DFT results

InSb-I, neutral Sb-on-In antisite defect, simulation box of 32 atoms / DFT-r2SCAN / average outward relaxation of the first-neighbor shell around the defect: 0.130 angstrom / maximum atomic displacement in the host lattice: 0.130 angstrom
Pb6Zr3Ti3O16Cl2 (Cm), intermediate pair / DFT-HSE06 / theoretical largest spacing between adjacent energy levels near the Fermi level: 1.979 eV / theoretical ε(lowest unoccupied) − ε(highest occupied): 0.662 eV / total spin moment per cell: 0.000 μB / maximum spin magnetic moment on a single atom: 0.826 μB
SnGeO4 (P2) / SevenNet-0 (machine-learned potential) / mean atomic volume: 17.0 Å^3/atom
Zn5SeTe4 (R3m) / DFT-PBE / hole effective mass (harmonic mean over directions): 0.210 m0
Ga4Al2P3As3 (P3m1), neutral P-on-As antisite defect (site 3 of 3), 36-atom supercell, referenced to the pure elements / DFT (LDA) / E_f: -0.17 eV
TiMoSi2 (P-6m2) / DFT-PBE (remark: doubtful: it includes the strain energy of another functional's geometry) / E_form: -0.36 eV/atom
W3Ni(111) (Pm-3m), 8.9 Å slab / optB88-vdW / near-Fermi-level density of states (DOS, window half-width ≈ 0.2 eV): 1.094 states/eV per atom
wurtzite CdSe(10-10) (P6_3mc), 11.2 Å slab / DFT-r2SCAN (remark: doubtful: it includes the strain energy of another functional's geometry) / E_surf: 0.33 J/m²
Al2Cu (P-3m1), neutral C at an interstitial site, 27-atom supercell, Cu-rich conditions / DFT-PBEsol (remark: doubtful) / E_f: 1.61 eV
Pb3Sn2Se3S2 (Cm) / DFT-r2SCAN / calculated density: 6.895 g/cm^3 / average nearest-neighbor distance: 2.847 angstrom / unit-cell parameter a: 14.11 angstrom / lattice parameter b: 4.260 angstrom / unit cell dimension c: 10.67 angstrom / interaxial angle β in the conventional cell: 119.4 deg
Si3C (P-4m2) / GFN1-xTB (tight binding) / mean atomic volume: 16.0 Å^3/atom
Ga3PAsSb (P3m1), neutral Li at an interstitial site, simulation box of 24 atoms / DFT (LDA) / maximum atomic displacement in the host lattice: 0.090 angstrom